Calculated properties

## PtTe4 in C2/m
r2SCAN+rVV10 results
E_form: -0.2 eV/atom

## Y4Ca3F18 in I-43m
r²SCAN results
E_form: -4.3 eV/atom

## Ga16Zn5Ge3As24 in P2
r²SCAN results
E_form: -0.4 eV/atom

## LiMg14Ni4MoO20 in P21/m
r2SCAN+U results
E_form: -2.6 eV/atom

## Cu(BF4)F2 in P21/c
r2SCAN+rVV10 results
E_form: -2.3 eV/atom

## TaCuAg2S4 in P-42m
HSE06 results
E_form: -0.7 eV/atom

## PuLuO4 in R-3m
r²SCAN results
E_form: -3.5 eV/atom

## SrLi4O in Pmmm
r²SCAN results
E_form: -0.9 eV/atom

## NaSiSe2 in P2/c
r2SCAN+rVV10 results
E_form: -0.9 eV/atom

## Cu4Li2Rb6Te3S3 in Amm2
r²SCAN results
E_form: -0.9 eV/atom

## In2Nd2BaO7 in P4_2/mnm
HSE06 results
E_form: -2.6 eV/atom

## FeMgO2 in P2_1/c
r2SCAN+U results
E_form: -2.2 eV/atom

## Ni2Ba3O6 in I4/mmm
r²SCAN results
E_form: -2.0 eV/atom

## Al8CON6 in Pmn21
r²SCAN results
E_form: -1.6 eV/atom

## MgSe in Pm-3n
r²SCAN results
E_form: -1.4 eV/atom
experiment: MgSe (phase not stated): formation enthalpy -65.2 kcal/mol (298 K)

## monoclinic NbAlO4
r²SCAN results
E_form: -3.1 eV/atom

## Hf4AuTe8 in P3m1
r²SCAN results
E_form: -0.8 eV/atom

## W2Rb3O8 in P-1
r²SCAN results
E_form: -2.2 eV/atom

## CaAlSnN3 in Cc
HSE06 results
E_form: -0.8 eV/atom

## Al13AsP10Se3 in P3
r2SCAN+rVV10 results
E_form: -0.8 eV/atom

## Sc3KS5 in C2/m
r2SCAN+rVV10 results
E_form: -2.1 eV/atom

## In2PdRh2S2 in C2/m
HSE06 results
E_form: -0.7 eV/atom

## GaInZn3O6 in R3m
r²SCAN results
E_form: -1.8 eV/atom

## TaHfLuN4 in P2_1
r²SCAN results
E_form: -1.7 eV/atom